Calculated properties

crystal & symmetry & functional & remark & result \\
\hline
Zr2NbVN4 & P3m1 & HSE & - & calculated band gap 0.00 eV \\
rhombohedral CdPb$_3$S$_3$Se & No. 160 & WC & doubtful: it includes the strain energy of another functional's geometry & formation energy -0.37 eV/atom \\
monoclinic In$_2$AlP$_2$As & No. 8 & r²SCAN & - & lowest optical phonon at the zone centre (negative if imaginary) 46.92 cm⁻¹ \\
Ti3S3Se2Te & R3 & HSE06+D3(BJ) & - & volume 19.9 Å³/atom \\